Calculated properties

With r2SCAN+rVV10, we obtain for the (102) surface plane of Ca₃CuSi₂ (calcium copper silicide) (space group Pnma) a surface energy of 0.88 J/m².
With r2SCAN+rVV10, we obtain for the (105) surface plane of dimolybdenum nitride (Mo₂N) (space group I4₁/amd) a surface energy of 2.79 J/m².